Crystal  Space group  Theory  Remark  E<sub>f</sub> [eV per atom]  measured
Co<sub>2</sub>RhTa  P4/mmm, tetragonal  PBEsol  -  -0.37  -
hexagonal InN  -  PBEsol  -  -0.04  formation enthalpy -4.8 kcal/mol (298 K)
TiNb2B6  R-3m  PET-OMAD-S (machine-learned potential)  -  -0.91  -
Al<sub>3</sub>Ni  P-6m2, hexagonal  revPBE  doubtful: it includes the strain energy of another functional's geometry  -0.18  Al3Ni (orthorhombic, Pnma): formation enthalpy -36 kcal/mol (298 K)
K<sub>4</sub>H<sub>3</sub>Cl  Pm-3m, cubic  PET-OMAD-S (machine-learned potential)  -  -0.63  -
In<sub>2</sub>Pt  Fm-3m, cubic  PET-OMAD-S (machine-learned potential)  -  -0.47  -
HgZnSe2  P3m1  LDA  -  -0.41  -
half-Heusler NiMgSb  F-43m, cubic  PBEsol  -  -0.43  -